DFT results

transition-state theory on optB88-vdW//r²SCAN+rVV10 gives the reaction Ru(chd)(CO)3 → Ru(chd)(CO)2* + CO* (Ru(chd)(CO)3 = tricarbonyl(1,3-cyclohexadiene)ruthenium) at a full inhibitor layer of trimethoxy(propyl)silane (bound by Si(nPr)(OMe)3 → SiC6H15O3* + ½ H2; 1.9 per nm²) on pristine Ru(0001) (lateral cell area 1.57 nm², under 10 Pa of gas) (remark: not checked against measurements; from a constrained structure, not a true saddle; the inhibitors move aside, over an unknown barrier; the rate leaves out the wait in a deeper state, so may be far too fast; the top may be a constrained point on the way into the layer; with estimated vibrations) a Arrhenius activation energy of the reaction from the adsorbed state (250 °C) of 1.45 eV, a log10 of the rate constant of the reaction from the adsorbed state in s⁻¹ (250 °C) of -1.9, a log10 of the reverse rate constant in s⁻¹ (250 °C) of -10.6 and a log10 of the reaction probability per collision (250 °C) of -13.0.
transition-state theory on rev-vdW-DF2//r²SCAN+rVV10 predicts that the reaction Ru(EtCp)2 → C14H17Ru* + H* (by C-H scission; Ru(EtCp)2 = bis(ethylcyclopentadienyl)ruthenium) at a full inhibitor layer of ethanol (bound by EtOH → C2H5O* + ½ H2; 6.7 per nm²), less one molecule per cell, on pristine W(110) (lateral cell area 1.48 nm², under 10 Pa of gas) (remark: not checked against measurements; the reference layer relaxed to a lower form; with estimated vibrations) has a Arrhenius activation energy of the reaction from the adsorbed state (250 °C) of 1.25 eV, a log10 of the rate constant of the reaction from the adsorbed state in s⁻¹ (250 °C) of 0.6, a log10 of the reverse rate constant in s⁻¹ (250 °C) of 7.3 and a log10 of the reaction probability per collision (250 °C) of -13.9.
transition-state theory on rev-vdW-DF2//r²SCAN+rVV10 predicts that the reaction O-H* + Hf(MeCp)2Me2 → O-Hf(MeCp)2Me* + CH4 (Hf(MeCp)2Me2 = dimethylbis(methylcyclopentadienyl)hafnium) on OH/NH-covered β-Si₃N₄(0001), with 6.0 OH nm⁻² and 6.0 NH nm⁻² (lateral cell area 1.50 nm², under 10 Pa of gas) (remark: this method missed its lab check on sticking probabilities; the slab has a lower form) has a Arrhenius activation energy of the reaction from the adsorbed state (250 °C) of 0.35 eV, a log10 of the rate constant of the reaction from the adsorbed state in s⁻¹ (250 °C) of 9.0, a log10 of the reverse rate constant in s⁻¹ (250 °C) of -9.0 and a log10 of the reaction probability per collision (250 °C) of -3.8.
transition-state theory on optB88-vdW//r²SCAN+rVV10 gives the reaction [C5H3N]H* + RuO4 → [C5H3N]ORuO2(OH)* at a full inhibitor layer of pyridine (bound by pyridine → C5H4N* + ½ H2; 4.7 per nm²) on pristine Cu(111) (lateral cell area 1.48 nm², under 10 Pa of gas) (remark: not checked against measurements; with estimated vibrations) a Arrhenius activation energy of the reaction from the adsorbed state (250 °C) of 1.12 eV, a log10 of the rate constant of the reaction from the adsorbed state in s⁻¹ (250 °C) of 2.4, a log10 of the reverse rate constant in s⁻¹ (250 °C) of 0.3 and a log10 of the reaction probability per collision (250 °C) of 0.0.
transition-state theory on ωB97M-V//r²SCAN+rVV10 predicts that the reaction C3H9Si* + H2 → C3H10Si + H* at a full inhibitor layer of (diethylamino)trimethylsilane (bound by SiMe3(NEt2) + H* → SiC3H9* + C4H11N; 0.7 per nm²) on methylated a-SiO₂ representing SiOCH, with surface densities of 2.8 nm⁻² for Si-CH₃ and 1.4 nm⁻² for OH (lateral cell area 1.45 nm², under 10 Pa of gas) (remark: r2SCAN+rVV10 missed its lab check on layers' densities and losses; one patch of a glass that a learned potential made; the slab may have a lower form) has a Arrhenius activation energy of the reaction from the adsorbed state (250 °C) of 2.73 eV, a log10 of the rate constant of the reaction from the adsorbed state in s⁻¹ (250 °C) of -15.8, a log10 of the reverse rate constant in s⁻¹ (250 °C) of -4.3, a Arrhenius activation energy of desorption of the gaseous product (250 °C) of 0.39 eV, a log10 of the rate constant of desorption of the gaseous product in s⁻¹ (250 °C) of 12.0 and a log10 of the reaction probability per collision (250 °C) of -28.6.
transition-state theory on optB88-vdW//r²SCAN+rVV10 predicts that the reaction InMe3 → InMe2* + Me* (InMe3 = trimethylindium) at a full inhibitor layer of (dimethylamino)trimethylsilane (bound by SiMe3(NMe2) → SiC5H14N* + ½ H2; 2.0 per nm²) on pristine Mo(110) (lateral cell area 1.54 nm², under 10 Pa of gas) (remark: not checked against measurements; from a constrained structure, not a true saddle; the inhibitors move aside, over an unknown barrier; the top may be a constrained point on the way into the layer; with estimated vibrations) has a Arrhenius activation energy of the reaction from the adsorbed state (250 °C) of 0.80 eV, a log10 of the rate constant of the reaction from the adsorbed state in s⁻¹ (250 °C) of 3.4 and a log10 of the reaction probability per collision (250 °C) of -8.8.
transition-state theory on r²SCAN+rVV10 gives the reaction [C6H6N]* + MoOCl4 → Cl* + [C6H6N]MoOCl3 at a full inhibitor layer of aniline (bound by aniline → C6H6N* + ½ H2; 4.5 per nm²) on pristine TiN(100) (lateral cell area 1.78 nm², under 10 Pa of gas) (remark: not checked against measurements; an unconfirmed saddle; its electronic state is in doubt; other bonds change too; the adsorbed precursor is ionized, so this holds only at about one per cell; with estimated vibrations) a Arrhenius activation energy of the reaction from the adsorbed state (400 °C) of 0.37 eV, a log10 of the prefactor of the reaction from the adsorbed state in s⁻¹ (400 °C) of 10.9 and a log10 of the rate constant of the reaction from the adsorbed state in s⁻¹ (400 °C) of 8.1.
transition-state theory on HSE06-D3(BJ)//r²SCAN+rVV10 gives the reaction O-H* + HfCl4 → O-HfCl3* + HCl at a full inhibitor layer of methanesulfonic acid (bound by MeSO3H + OH* → CH3SO3* + H2O; 4.2 per nm²), less one molecule per cell, on amorphous HfO₂ with 6.7 OH/nm² (lateral cell area 1.19 nm², under 10 Pa of gas) (remark: not checked against measurements; one patch of a glass that a learned potential made; the reference layer relaxed to a lower form; with estimated vibrations) a Arrhenius activation energy of the reaction from the adsorbed state (250 °C) of 0.80 eV, a log10 of the rate constant of the reaction from the adsorbed state in s⁻¹ (250 °C) of 5.4 and a log10 of the reaction probability per collision (250 °C) of -0.2.
transition-state theory on HSE06-D3(BJ)//r²SCAN+rVV10 predicts that the reaction O-H* + RuO4 → O-RuO3(OH)* on amorphous Si₂N₂O substrate exposing 1.7 NH₂, 3.4 OH and 3.4 NH sites per square nanometer (lateral cell area 1.18 nm², under 10 Pa of gas) (remark: r2SCAN+rVV10 missed its lab check on sticking probabilities; an electron probably moves on adsorption; its edge-sharing tetrahedra may be unusually reactive; its electronic state is in doubt; one patch of a glass that a learned potential made; the slab has a lower form) has a Arrhenius activation energy of the reaction from the adsorbed state (250 °C) of 1.25 eV, a log10 of the rate constant of the reaction from the adsorbed state in s⁻¹ (250 °C) of -0.3 and a log10 of the forward rate per site in s⁻¹, ignoring the reverse reaction (250 °C) of -7.1.
transition-state theory on r²SCAN+rVV10 gives the reaction O-H* + Hf(MeCp)2Me(OMe) → O-Hf(MeCp)2(OMe)* + CH4 (Hf(MeCp)2Me(OMe) = methoxo(methyl)bis(methylcyclopentadienyl)hafnium) on amorphous Ta₂O₅ with 4.7 OH/nm² (lateral cell area 1.27 nm², under 10 Pa of gas) (remark: this method missed its lab check on sticking probabilities; one patch of a glass that a learned potential made; the adsorbed molecule has a nearly broken bond; the slab has a lower form) a Arrhenius activation energy of the reaction from the adsorbed state (250 °C) of 0.46 eV, a log10 of the prefactor of the reaction from the adsorbed state in s⁻¹ (250 °C) of 12.5 and a log10 of the rate constant of the reaction from the adsorbed state in s⁻¹ (250 °C) of 8.0.
transition-state theory on optB88-vdW//r²SCAN+rVV10 gives the reaction O-H* + HfCl4 → O-HfCl3* + HCl at a full inhibitor layer of 3-hexyne (bound by hexyne + H* → C6H11*; 2.7 per nm²) on amorphous TiO₂ with 4.1 OH/nm² (lateral cell area 1.46 nm², under 10 Pa of gas) (remark: not checked against measurements; a higher saddle may lie on the way; an unconfirmed saddle; one patch of a glass that a learned potential made; the rate leaves out the wait in a deeper state, so may be far too fast; with estimated vibrations) a Arrhenius activation energy of the reaction from the adsorbed state (250 °C) of 0.73 eV, a log10 of the rate constant of the reaction from the adsorbed state in s⁻¹ (250 °C) of 6.1, a log10 of the reverse rate constant in s⁻¹ (250 °C) of 12.7 and a log10 of the reaction probability per collision (250 °C) of 0.0.
transition-state theory on ωB97M-V//r²SCAN+rVV10 gives the reaction O-H* + Zr(NMe2)4 → O-Zr(NMe2)3* + HNMe2 (Zr(NMe2)4 = tetrakis(dimethylamido)zirconium) on amorphous Al₂O₃ with 7.2 OH/nm² (lateral cell area 1.11 nm², under 10 Pa of gas) (remark: r2SCAN+rVV10 missed its lab check on sticking probabilities; crowded by its periodic images; includes a surface proton's move; one patch of a glass that a learned potential made; the slab has a lower form) a Arrhenius activation energy of the reaction from the adsorbed state (250 °C) of 0.24 eV and a log10 of the rate constant of the reaction from the adsorbed state in s⁻¹ (250 °C) of 9.4.